{"formula": "4H-SiC", "case": "Be_Si–Be_Si complex, 4H polytype, charge -1, spin 1/2, on the hexagonal site of Si and the hexagonal site of Si, about C1 symmetry, nucleus: Si with 4 C at 1.87 to 1.89 Å, 1.87 Å from the atom with the most spin", "xc": "HSE06", "remark": "the isotropic part lacks core polarization", "isotropic ²⁹Si hyperfine coupling a [MHz]": 23.4, "axial ²⁹Si hyperfine coupling b (A∥ = a + 2b) [MHz]": 0.63}